DFT results

## γ-Ge3N4 (Fd-3m), +1% biaxial strain in the (111) plane
PET-OMat-S (machine-learned potential) results
atomic volume: 10.4 Å³/atom